| Formula | Symmetry | Functional | Bulk modulus [GPa] |
|---|---|---|---|
| TiTaC | R3m | SevenNet-l3i5 (machine-learned potential) | 157 |